Calculated properties

Crystal; Symmetry; Functional; Magnetisation [T]
monoclinic C6H6Br2Cl2CuN4; P2_1/c; r²SCAN+rVV10; 0.043